First-principles data

Ni3Au3Sn2 [Pm], on the lattice of Ni3Cu3Sn2 by PBEsol -> density of electronic states g(E) within roughly 0.2 eV on either side of the Fermi level 0.429 states/eV per atom
Zn4S3Se [P3m1], +1% biaxial strain in the (0001) plane by PET-OMAD-S (machine-learned potential) -> average volume per atom 20.3 Å³ per atom
Na₂NiCl₄ [I4₁/amd], +3% isotropic strain within the (001) plane by PBEsol -> average volume per atom 23.0 Å³ per atom
Mg₃CdZn₂Se₆ [P3m1], shear strain of +1.12% between the [11̄00] and [0001] directions by PBE (remark: doubtful) -> one-third of the trace of the high-frequency dielectric tensor 5.947, static refractive index n(0) averaged over directions 2.439